Calculated properties

- tetragonal Lu4Ni2B3C4 (I4/mmm): r²SCAN formation energy per atom -0.6 eV/atom
- orthorhombic CrO2 (chromium dioxide) (Pbcn): r2SCAN+U formation energy per atom -2.0 eV/atom; vs measured: CrO2 (P42/mnm): formation enthalpy -143 kcal/mol
- Bi2Mn2S5 (R-3m): r²SCAN formation energy per atom -0.7 eV/atom
- tetragonal TlCu(CN)2 (P4/mmm): HSE formation energy per atom 0.3 eV/atom